At the PBEsol level, PtCoMn4 [P21/m] (remark: doubtful) shows a formation energy of -0.1 eV/atom.